Simulation summary

At the r2SCAN+U level, NaInNpCl₆ (P3̄1c) shows a m(Np) of 2.89 μ_B.
According to r²SCAN, Na3CeSb2S6 (C2/m) has a m(Ce) of 1.00 μ_B.
At the r2SCAN+rVV10 level, BaVSe₃ (P2₁/m) shows a m(V) of 1.08 μ_B.
According to r²SCAN, NaAg(CO₃)₂ (R3̄) has a m(Ag) of 0.72 μ_B and a m(O) of 0.15 μ_B.